First-principles data

a mean-field microkinetic model on optB88-vdW//rev-vdW-DF2 (worse than guessing on published processes) gives thermal ALD of Ru on Ru(0001) from Ru(MeCp)2, then O2 (doses: 10 Pa for 2 s then 100 Pa for 10 s, with 5 s purges) (remark: this model missed its lab check; the model has no sink for the precursor's carbon, so any that stays limits growth; no growth of Ru, with solid RuO2 favoured; that may be false, as this functional puts deposition too far uphill) a net areal density of Ru atoms added per cycle at 100 °C of 0.00 atoms/nm² and a net areal density of Ru atoms added per cycle at 200 °C of 0.00 atoms/nm².